We ran PBEsol on half-Heusler MnCoTe (-3% uniaxial strain along [111]) and found that its net magnetic moment μ is 1.33 μ_B/atom. We ran WC on LuCoIrGe2 [I-4m2] (+1.5% biaxial strain in the (001) plane) and found that its DOS within ~0.2 eV of E_F is 0.549 states/eV per atom. We ran PBEsol on niobium iron antimonide [F-43m, no. 216] (-1% biaxial strain in the (001) plane) (remark: without LO-TO splitting) and found that its highest Γ-point phonon frequency is 279 cm⁻¹. When Ti4Si3GeTe4 [I-42m, no. 121] is calculated with LDA, the heat of formation is -0.70 eV per atom.